Task: estimate the DFT-HSE06 result for Ge11C5 (No. 156).
Answer: calculated VBM–CBM gap 0.00 eV

Task: estimate the r2SCAN+SOC result for AlPd2 (No. 139).
Answer: cell volume per atom 14.4 A^3/atom

Q: What does DFT-HSE06 give for Sn3Ge2 (No. 44) (pressurized to 2 GPa)?
A: The calculated VBM–CBM gap is 0.00 eV.

Task: estimate the MACE-MPA-0 (machine-learned potential) result for MoNi2P2 (P-3m1).
Answer: compression modulus 168 GPa

Task: estimate the DFT-r2SCAN result for Ac2SeSBr2 (No. 115) (+0.5% (001) biaxial strain).
Answer: lattice constant a 5.223 Å, lattice parameter c 7.388 Å, mass density 5.973 g/cm^3, average nearest-neighbor distance 3.150 Å, minimum distance from Br to its nearest neighbors 3.385 Å and longest Br–neighbour distance in the first coordination sphere 3.694 Å

Q: What does optB88-vdW give for LaYW2N6 (No. 38)?
A: The mixing energy relative to YWN3 and LaWN3 in the Cmcm structure is 19.48 meV/atom.

Q: What does DFT-PBEsol give for In4Al2PSb5 (No. 156)?
A: The formation energy is -0.08 eV atom⁻¹.

Q: What does optB88-vdW give for Cd3MgO4 (Pmmm)?
A: The electronic density of states near the Fermi level (within about 0.2 eV) is 0.062 states/eV per atom.

Q: What does r2SCAN+D3(BJ)-ATM+SOC give for Pt2Cu3Ag3 (Fmmm)?
A: The calculated VBM–CBM gap is 0.00 eV.

Task: estimate the BEEF-vdW result for Be2Cd2ZnHgS6 (No. 8) (+0.75% shear, axes [100] and [010]).
Answer: energy relative to the unstrained structure 0.058 meV/atom and shear component of the stress tensor 0.124 GPa

Task: estimate the rVV10 result for GaAlSe2 (No. 187).
Answer: formation energy -0.63 eV atom⁻¹

Q: What does DFT-PBEsol give for Li4AgCl5 (No. 166) (remark: without LO-TO splitting)?
A: The maximum zone-center phonon frequency (no LO-TO splitting) is 394 cm-1.

Q: What does PBEsol+DMFT give for K2Ag2TiSe4 (C222)?
A: The highest long-lived on-site d-electron moment in the paramagnetic (PM) phase is 0.056 μB and the largest instantaneous d-shell magnetic moment is 1.518 μB.

Task: estimate the DFT-PBEsol result for RuRh2 (No. 71).
Answer: formation energy 0.01 eV atom⁻¹

Task: estimate the DFT-PBEsol result for wurtzite aluminum phosphide (-0.8% (0001) biaxial strain).
Answer: energy relative to the unstrained structure 1.575 meV/atom and average in-plane stress (tensile positive) -1.544 GPa

Task: estimate the DFT-PBEsol result for calcium trisulfide (No. 41).
Answer: lowest ω_opt(Γ) (< 0 if imaginary) -55.24 cm-1